DFT results

Nb<sub>3</sub>S<sub>4</sub> in P6<sub>3</sub>/m, No. 176, phosphorus dopant on a sulfur site (6-fold site), 1 in every 16 substituted by r2SCAN meta-GGA → cell length a 9.578 Å, c-axis lattice parameter 3.434 Å, mean dopant-site bond length (CN = 6) 2.544 Å, atomic volume change ΔΩ/Ω<sub>0</sub> 0.042 %
ordered Cd<sub>0.8</sub>Hg<sub>0.2</sub>S<sub>0.2</sub>Te<sub>0.8</sub> in R3m, No. 160, selenium dopant on a sulfur site, 1 in every 4 substituted by r2SCAN meta-GGA → cell length a 4.556 Å, c-axis lattice parameter 55.72 Å, mean dopant-site bond length (CN = 4) 2.743 Å, atomic volume change ΔΩ/Ω<sub>0</sub> 0.577 %